DFT results

At the vdW-DF2 level, chalcopyrite silver aluminium sulfide (shear strain of +3% between the [110] and [001] directions) shows a conduction-band effective mass of 0.21 m₀.